First-principles data

- Sc4InN3 (P6_3/mmc, No. 194): r2SCAN B0 143 GPa
- ZrAuAl2 (P4/mmm, No. 123): r2SCAN B0 128 GPa
- Nd3Se2I5 (Pnma, No. 62): r²SCAN+rVV10 B0 39 GPa
- MnFeCo2 (Fm-3m, No. 225): r2SCAN B0 203 GPa